DFT results

* Cd2Hg4S3Se3 in Cm, -1.6% biaxial strain in the (100) plane: WC volume per atom 27.0 A^3/atom
* SrCaCo4C4 in I422: r²SCAN+rVV10 volume per atom 14.9 A^3/atom